Ti3SrCa2O9 in Amm2, -3% uniaxial strain along [100]
functional: DFT (PBEsol)
V/N: 11.5 Å³ per atom

AlGa2In2P5 in R3m
functional: PET-OMat-S (machine-learned potential)
V/N: 23.0 Å³ per atom

LaIr3 in R-3m, +2% uniaxial strain along [1-100]
functional: DFT (PBEsol)
V/N: 18.2 Å³ per atom

CoCuAl3 in P3m1, +2% biaxial strain in the (11-20) plane
functional: CHGNet 0.3.0 (machine-learned potential)
V/N: 14.3 Å³ per atom

Ga4Sb3Bi in P-4m2
functional: SevenNet-0+D3(BJ) (machine-learned potential)
V/N: 29.5 Å³ per atom

Mo3Ti2NbN6 in P3m1, at 5 GPa
functional: DFT (PBE)
V/N: 9.9 Å³ per atom

Pt8Ge3Si5 in Pm, +1% uniaxial strain along [100]
functional: r2SCAN meta-GGA
V/N: 15.6 Å³ per atom

Sn2CuCoNb2 in P3m1, +3% uniaxial strain along [1-100]
functional: DFT (PBEsol)
V/N: 16.4 Å³ per atom

YScGaN3 in Imm2
functional: SevenNet-l3i5 (machine-learned potential)
V/N: 12.2 Å³ per atom

AlGaAs2 in Cm, +1% biaxial strain in the (001) plane
functional: DFT (PBEsol)
V/N: 23.3 Å³ per atom

Ni2CoFe in I-4m2
functional: MACE-MPA-0 (machine-learned potential)
V/N: 11.2 Å³ per atom

Al6WNb in P4/mmm
functional: r2SCAN meta-GGA
V/N: 15.3 Å³ per atom